Calculated properties

According to GGA-PBEsol, zinc-blende SiGe [F-43m] (+2.4% shear strain between [001] and [110]) has a strain energy Es of 2.671 meV per atom and a τ of 1.679 GPa.
At the r²SCAN level, In₂S [Cmcm] (ε_biax = -3% in the (001) plane) shows a distance from sulfur to the furthest atom in its first coordination sphere of 2.999 Å and a (001) out-of-plane strain of 0.683 %.